First-principles data

vdW-DF3-opt1 predicts that a Ga-for-Zn substitution (site 1 of 2) in Ag₆Zn₆Sn (space group C2/m) (1 in 12) has a density of states within about 0.4 eV of the Fermi level of 0.260 states/eV per atom. DFT (PBEsol) predicts that Fe₄Pt₄Ni (space group I4/mmm) has a transverse speed of sound in a polycrystal of 2.036 km/s and an elastic Debye temperature of 289.8 K. r²SCAN+SOC predicts that a Na-for-Ca substitution in CaZnIn₅ (space group P4/mmm) (1 in 4) has a density of states within about 0.4 eV of the Fermi level of 0.407 states/eV per atom. PET-OMAD-S (machine-learned potential) predicts that a Bi-for-Pt substitution in 1T-PtSe₂ (space group P3̄m1) (1 in 9) (remark: doubtful: it includes the strain energy of another functional's geometry) has a substitution energy of 1.3 eV. r2SCAN meta-GGA gives Ca₂PtO₄ (100) (space group Pbam) (11.4 Å film) a surface energy of 2.0 J/m2. DFT-LDA predicts that Mg₂OS (space group I4̄2d) (remark: doubtful: it includes the strain energy of another functional's geometry) has a formation energy of -2.1 eV/atom. DFT-LDA predicts that zircon-type HfSiO₄ (110) (9.3 Å film) has an electron affinity of 3.8 eV. HSE06 hybrid DFT predicts that HgZn₃S₃Te (112̄0) (space group P3m1) (4.0 Å film) has a calculated band gap of 3.3 eV. HSE06 hybrid DFT predicts that the (010) surface of AuGaTe3 (space group P-1) (12.8 Å film) has an ionization energy of 4.9 eV. PBEsol+DMFT gives a Co-for-Ga substitution in rocksalt GaN (space group Fm3̄m) (25% Co) a largest lasting moment of a d shell in the paramagnet of 1.617 μB and a largest instantaneous moment of a d shell of 2.028 μB. EAM (force field) predicts that Ti3AuAl2 (space group Cmmm) has a shear modulus (Hill average) of 21.44 GPa, a Young's modulus (Hill average) of 58.96 GPa, a Poisson's ratio (Hill average) of 0.375, a longitudinal speed of sound in a polycrystal of 4.159 km/s, a transverse speed of sound in a polycrystal of 1.861 km/s and an elastic Debye temperature of 240.1 K. r2SCAN meta-GGA gives Nb₅S₂ (space group I4/mmm) a lattice constant a of 3.320 Å and a lattice constant c of 22.27 Å.